## Ag25Ge2 [R-3m], long dopant–dopant distance
rSCAN results
remark: doubtful
density of electronic states g(E) within roughly 0.4 eV on either side of the Fermi level: 0.225 states/eV per atom

## K2Mg2AsBi [P4mm], calcium-for-magnesium substitution (Ca_{Mg}), 1 of 8 replaced
PBEsol results
substitutional energy: -0.52 eV

## Rb2CoS2 [Ibam], strontium-for-rubidium substitution (Sr_{Rb}), 1 of 12 replaced
r2SCAN results
remark: not the ground state
net spin magnetic moment per cell: 17 μB
largest atomic spin magnetic moment: 2.428 μB

## Sr3AlGaAs4 [Cm]
r2SCAN results
atomic volume: 27.3 Å^3/atom